First-principles data

At the r²SCAN level, CeAcVN4 in Cmcm shows an interband ε_2 at 3 eV of 10 and an interband ε_2 at 5 eV of 5.2.
According to r2SCAN+rVV10, Sr2ZnSnSe5 in Cmc21 has a c-axis electron effective mass of 0.16 mₑ, a conduction-band effective mass along a of 0.17 mₑ and an electron m* (∥ b) of 0.25 mₑ.